We ran LDA on Cu2In2SSe3 [C2] ((100) biaxial strain, ε = +1.5%) and found that its longest distance from Se to its first shell of neighbours is 2.604 Å and its strain normal to the (100) plane is -2.060 %.

We ran PBEsol on ordered Zr0.5Ti0.5Si [Pmn2_1] (ε = -4.5% along [010], all other strain components zero) and found that its energy relative to the unstrained cell is 26.03 meV/atom and its uniaxial stress, positive in tension is -11.96 GPa.

We ran PET-MAD-S 1.6 (machine-learned potential) on HfGeO4 [Pmn21] (+1.6% biaxial strain in the (001) plane) and found that its energy relative to the unstrained cell is 2.563 meV/atom and its mean in-plane stress, positive in tension is 1.504 GPa.

When Ga2AsBi [P-4m2] ((110) biaxial strain, ε = -2.25%) is calculated with SevenNet-0 (machine-learned potential), the energy relative to the unstrained cell is 4.580 meV/atom and the mean in-plane stress, positive in tension is -1.199 GPa.

When a sheet of ordered Ge0.5Sn0.5S2 is calculated with PET-OMAD-S (machine-learned potential), the lowest optical phonon at the zone centre (negative if imaginary) is 83.50 cm⁻¹.

We ran PBEsol on Nb3V3S8 [Pm] ((100) biaxial strain, ε_∥ = +2.4%, ε_⊥ = 0) and found that its mean distance to the nearest neighbour is 2.391 Å, its shortest distance from S to its first shell of neighbours is 2.342 Å and its longest distance from S to its first shell of neighbours is 2.703 Å.

When NbMoS4 [P-3m1] (-1.6% biaxial strain in the (0001) plane) is calculated with GFN1-xTB (tight binding) (remark: doubtful: it relaxed to a cell whose proportions differ from the given one's by over 8%), the density of states within about 0.4 eV of the Fermi level is 0.457 states/eV per atom, the energy relative to the unstrained cell is 4.327 meV/atom and the mean in-plane stress, positive in tension is -2.800 GPa.

We ran PET-MAD-S 1.6 (machine-learned potential) on TaSe2 [Pa-3] (remark: doubtful: it includes the strain energy of another functional's geometry) and found that its formation energy is -0.5 eV/atom.

When Si5GeP8 [Cc] is calculated with PET-MAD-S 1.6 (machine-learned potential), the formation energy is 0.0 eV/atom.

We ran PBE+D3(BJ) on In7GaTeSe7 [P3m1] and found that its formation energy is -0.4 eV/atom.

We ran PBE+D3(BJ) on In2GaSe3 [C2/m] (-3% biaxial strain in the (001) plane) and found that its volume is 25 Å³/atom.

When WMo2 [P-3m1] ((0001) biaxial strain, ε_∥ = +3.6%, ε_⊥ = 0) is calculated with PET-OMat-S (machine-learned potential) (remark: without LO-TO splitting), the highest zone-center phonon frequency is 195 cm-1.